Simulation summary

With HSE03, we obtain for a two-dimensional crystal of CuI (bilayer, 180° twist, I on top of I) a CBM depth below vacuum of 2.53 eV.
With hybrid DFT (HSE06), we obtain for a two-dimensional crystal of Sb2SeTe2 (bilayer, one layer rotated by 180°, Se directly above Sb) (remark: doubtful) an ionisation energy of 4.61 eV.
With MACE-MPA-0 (machine-learned potential), we obtain for VMoN2 (space group P-3m1) an atomic volume of 9.5 Å^3/atom.
With DFT-PBE, we obtain for a two-dimensional crystal of ZrSeTe (remark: doubtful: it includes the strain energy of another functional's geometry) a ΔHf of -1.02 eV/atom.
Calculations on NbMoTiVSi4 (space group No. 25) (1:1 superlattice) with DFT-PBEsol yield a density of states within about 0.4 eV of the Fermi energy of 0.575 states/eV per atom.
Calculations on ThGeTe (space group No. 139) with SevenNet-0 (machine-learned potential) yield an isotropic shear modulus μ (Hill approximation) of 28.00 GPa, a modulus of elasticity (Hill average) of 74.44 GPa, an elastic tensor component C11 of 115.6 GPa, an elastic tensor component C12 of 54.19 GPa, an elastic tensor component C13 of 58.97 GPa and an elastic tensor component C33 of 85.24 GPa.
With SCAN, we obtain for ZrClF (space group No. 194) a density of states within about 0.4 eV of the Fermi energy of 0.804 states/eV per atom.
Calculations on MnCo3 (space group Pmm2) with PET-OMat-S (machine-learned potential) yield a ΔHf of 0.04 eV/atom.
Calculations on NbCr2RuN2 (space group No. 99) with DFT-PBE yield a ΔHf of -0.21 eV/atom.
Calculations on a sheet of In2S3 with PBE+D3(BJ) yield an a-axis lattice constant of 3.803 Å, an average distance from each atom to its closest neighbor of 2.584 Å and a z_max − z_min of the atomic positions of 6.053 Å.
With DFT (LDA), we obtain for PtPdSi (space group I-4m2) an atomic volume of 14.9 Å^3/atom.
Calculations on ordered Ta0.5Nb0.5WCN (space group No. 25) (1:1 superlattice) with DFT (LDA) yield a theoretical bandgap energy of 0.00 eV.
With DFT (r2SCAN), we obtain for ordered MoS0.75SeTe0.25 (space group No. 156) (remark: doubtful: it includes the strain energy of another functional's geometry) a ΔHf of -0.74 eV/atom.
Calculations on CsNaTe (space group No. 129) with DFT-PBE yield a static dielectric constant of 9.2.
Calculations on MnCrNi2As2 (space group No. 25) (1:1 superlattice) with DFT-PBE yield a density of states within about 0.4 eV of the Fermi energy of 0.687 states/eV per atom, a spin polarization around the Fermi energy of -14.91 % and a maximum atom-resolved spin moment of 2.339 Bohr magnetons.
Calculations on a two-dimensional crystal of ZrSSe (bilayer, one layer rotated by 180°, Se directly above Zr) with hybrid DFT (HSE06) yield a theoretical direct band gap of 1.986 eV.
Calculations on ordered InP0.5As0.5 (space group No. 115) with DFT-PBE yield an atomic volume of 28.0 Å^3/atom.
With HSE06@PBE, we obtain for a two-dimensional crystal of CdInAlS4 (bilayer, 180° twist, S above subsurface S) (remark: doubtful) an ionisation energy of 5.75 eV.
Calculations on ordered HgSe0.5Te0.25S0.25 (space group No. 156) (1:1 superlattice) with DFT (LDA) (remark: doubtful: it includes the strain energy of another functional's geometry) yield a ΔHf of -0.17 eV/atom.
Calculations on a two-dimensional crystal of ordered InTe0.5Se0.5 (bilayer, one layer rotated by 180°, Se directly above Te) with DFT-PBE (remark: doubtful) yield an ionisation energy of 4.98 eV.
With DFT-PBEsol, we obtain for a sheet of Tl2O a ΔHf of -0.53 eV/atom.
Calculations on HfZr2MoC2N2 (space group No. 8) (1:1 superlattice) with SCAN (remark: doubtful: it includes the strain energy of another functional's geometry) yield a ΔHf of -0.85 eV/atom.
With PBE+D3, we obtain for a two-dimensional crystal of CuAl2S4 (bilayer, 180° twist, S on top of S) (remark: doubtful) a work function Φ of 6.58 eV.
Calculations on ordered BeI0.5Br1.5 (space group No. 8) with r²SCAN+D3(BJ) yield an atomic volume of 28.9 Å^3/atom.